DFT results

## Al_Si substitution at a Si dangling bond backed by two C and one N, near the interface of nitridated SiO2 on 4H-SiC(11-20), 0.7 Å into the 4H-SiC from interface 2
HSE06 results
remark: one site in one model; this method missed its lab check
isotropic C-13 hyperfine coupling of the atom with the most spin at charge state +1: 96.8 MHz